1. NiSi2(110) deposited on Bi2In4S9(100): r²SCAN+rVV10 shortest distance across 2.17 Å, interface dipole -0.26 eV
2. ScPt3(100) deposited on BaO2(001): r²SCAN+rVV10 shortest distance across 2.02 Å, interface dipole 3.11 eV
3. Fm-3m ThSe(100) on P42/mnm SnO2(100): r²SCAN+rVV10 shortest distance across 2.09 Å, interface dipole -3.01 eV
4. WTe2(001) deposited on AlGaN2(010) [wurtzite (10-10)]: r²SCAN+rVV10 shortest distance across 3.11 Å, interface dipole -0.31 eV
5. ZrPtGe(001) deposited on cubic SrZrO3(100): r²SCAN+rVV10 shortest distance across 2.01 Å, interface dipole 1.47 eV
6. Cmcm TiSi2(021) on Pnma LaCrO3(001): r²SCAN+rVV10 shortest distance across 1.67 Å, interface dipole 1.25 eV
7. HoMg(110) deposited on AlSb(110): r²SCAN+rVV10 shortest distance across 2.79 Å, interface dipole -0.54 eV
8. I-43d Cu15Si4(110) on P213 RuSi(110): r²SCAN+rVV10 shortest distance across 2.21 Å, interface dipole -0.75 eV